First-principles data

MoAl4 in Cm was studied in r²SCAN, where its mean vibrational wavenumber of the Mo sublattice equals 204 cm-1 and its mean vibrational wavenumber of the Al sublattice equals 264 cm-1.
IrPdLaO6 in P-31c was studied in r²SCAN, where its mean vibrational wavenumber of the La sublattice equals 107 cm-1, its mean vibrational wavenumber of the Pd sublattice equals 255 cm-1, its mean vibrational wavenumber of the Ir sublattice equals 188 cm-1 and its mean vibrational wavenumber of the O sublattice equals 422 cm-1.
Within r²SCAN+rVV10, BiInS in C2/m is found to have a mean vibrational wavenumber of the Bi sublattice of 79 cm-1, a mean vibrational wavenumber of the In sublattice of 112 cm-1 and a mean vibrational wavenumber of the S sublattice of 217 cm-1.
Within r²SCAN+U, FeZn2SbO6 in R3 is found to have a mean vibrational wavenumber of the Zn sublattice of 175 cm-1, a mean vibrational wavenumber of the Fe sublattice of 242 cm-1, a mean vibrational wavenumber of the Sb sublattice of 239 cm-1 and a mean vibrational wavenumber of the O sublattice of 446 cm-1.
Within r²SCAN, lithium tungsten oxide(IV) is found to have a mean vibrational wavenumber of the Li sublattice of 358 cm-1, a mean vibrational wavenumber of the W sublattice of 188 cm-1 and a mean vibrational wavenumber of the O sublattice of 468 cm-1.
B27-titanium monoboride was studied in r²SCAN, where its mean vibrational wavenumber of the Ti sublattice equals 282 cm-1 and its mean vibrational wavenumber of the B sublattice equals 576 cm-1.
AlInAg2O4 in P-3m1 was studied in r²SCAN, where its mean vibrational wavenumber of the Ag sublattice equals 118 cm-1, its mean vibrational wavenumber of the In sublattice equals 193 cm-1, its mean vibrational wavenumber of the Al sublattice equals 341 cm-1 and its mean vibrational wavenumber of the O sublattice equals 456 cm-1.
Pd5MgP in P4/mmm was studied in r²SCAN, where its mean vibrational wavenumber of the Mg sublattice equals 234 cm-1, its mean vibrational wavenumber of the Pd sublattice equals 141 cm-1 and its mean vibrational wavenumber of the P sublattice equals 282 cm-1.
Within r²SCAN, γ-copper(II) pyrovanadate is found to have a mean vibrational wavenumber of the Cu sublattice of 198 cm-1, a mean vibrational wavenumber of the V sublattice of 404 cm-1 and a mean vibrational wavenumber of the O sublattice of 435 cm-1.
Within r²SCAN, Ru2LaSi2 in I4/mmm is found to have a mean vibrational wavenumber of the La sublattice of 104 cm-1, a mean vibrational wavenumber of the Ru sublattice of 189 cm-1 and a mean vibrational wavenumber of the Si sublattice of 330 cm-1.
Within r²SCAN, ilmenite-type zinc metastannate is found to have a mean vibrational wavenumber of the Zn sublattice of 164 cm-1, a mean vibrational wavenumber of the Sn sublattice of 212 cm-1 and a mean vibrational wavenumber of the O sublattice of 448 cm-1.
VBa2O3F in Pmmn was studied in r²SCAN+U, where its mean vibrational wavenumber of the Ba sublattice equals 111 cm-1, its mean vibrational wavenumber of the V sublattice equals 294 cm-1, its mean vibrational wavenumber of the O sublattice equals 370 cm-1 and its mean vibrational wavenumber of the F sublattice equals 177 cm-1.
Within r²SCAN+rVV10, Sn4RbS8 in C2/m is found to have a mean vibrational wavenumber of the Rb sublattice of 61 cm-1, a mean vibrational wavenumber of the Sn sublattice of 130 cm-1 and a mean vibrational wavenumber of the S sublattice of 224 cm-1.
Within r²SCAN, AuSr2F6 in Cmce is found to have a mean vibrational wavenumber of the Sr sublattice of 145 cm-1, a mean vibrational wavenumber of the Au sublattice of 109 cm-1 and a mean vibrational wavenumber of the F sublattice of 251 cm-1.
Within r²SCAN+U, Zr3FeF15 in R-3c is found to have a mean vibrational wavenumber of the Fe sublattice of 274 cm-1, a mean vibrational wavenumber of the Zr sublattice of 251 cm-1 and a mean vibrational wavenumber of the F sublattice of 311 cm-1.
Within r²SCAN, ZrMg2BiO6 in R3 is found to have a mean phonon frequency of 336 cm-1, an equivalent Debye temperature for the first phonon frequency moment of 645 K, a widest gap in the phonon density of states of 45 cm-1, a phonon zero-point energy EZP of 62.5 meV/atom and a constant-volume specific heat capacity at 298 K of 0.444 kJ/(kg K).
Within r²SCAN, Cr5MgSe8 in F-43m is found to have a mean vibrational wavenumber of the Mg sublattice of 252 cm-1, a mean vibrational wavenumber of the Cr sublattice of 205 cm-1 and a mean vibrational wavenumber of the Se sublattice of 147 cm-1.
Within r²SCAN, CrMg2N3 in Cmc21 is found to have a mean vibrational wavenumber of the Mg sublattice of 305 cm-1, a mean vibrational wavenumber of the Cr sublattice of 360 cm-1 and a mean vibrational wavenumber of the N sublattice of 524 cm-1.
Within r²SCAN, W2Zn2SrBa3O12 in R3m is found to have a mean vibrational wavenumber of the Ba sublattice of 113 cm-1, a mean vibrational wavenumber of the Sr sublattice of 97 cm-1, a mean vibrational wavenumber of the Zn sublattice of 163 cm-1, a mean vibrational wavenumber of the W sublattice of 195 cm-1 and a mean vibrational wavenumber of the O sublattice of 401 cm-1.
B2 RhSc in Pm-3m was studied in r²SCAN, where its mean vibrational wavenumber of the Sc sublattice equals 219 cm-1 and its mean vibrational wavenumber of the Rh sublattice equals 137 cm-1.
GaRhSe3 in Pnma was studied in r²SCAN+rVV10, where its mean vibrational wavenumber of the Ga sublattice equals 180 cm-1, its mean vibrational wavenumber of the Rh sublattice equals 192 cm-1 and its mean vibrational wavenumber of the Se sublattice equals 169 cm-1.
Cu2(AsO4)Cl in P21/m was studied in r²SCAN, where its mean vibrational wavenumber of the Cu sublattice equals 180 cm-1, its mean vibrational wavenumber of the As sublattice equals 323 cm-1, its mean vibrational wavenumber of the O sublattice equals 457 cm-1 and its mean vibrational wavenumber of the Cl sublattice equals 185 cm-1.
Within r²SCAN, Zn3LaAs3 in Pnma is found to have a mean vibrational wavenumber of the La sublattice of 92 cm-1, a mean vibrational wavenumber of the Zn sublattice of 133 cm-1 and a mean vibrational wavenumber of the As sublattice of 156 cm-1.
Within r²SCAN, ZrMgTeO6 in P-31c is found to have a mean vibrational wavenumber of the Mg sublattice of 232 cm-1, a mean vibrational wavenumber of the Zr sublattice of 210 cm-1, a mean vibrational wavenumber of the Te sublattice of 254 cm-1 and a mean vibrational wavenumber of the O sublattice of 463 cm-1.